Pt3Co (P-6m2) by DFT (r2SCAN) → resistivity times mean free path along worst axis 9.94 ×10⁻¹⁶ Ω m², spin polarisation of current 9 %
Ca2Sr7Ba3 (Cmmm) by DFT (r2SCAN) → resistivity times mean free path along worst axis 351 ×10⁻¹⁶ Ω m², spin polarisation of current 9 %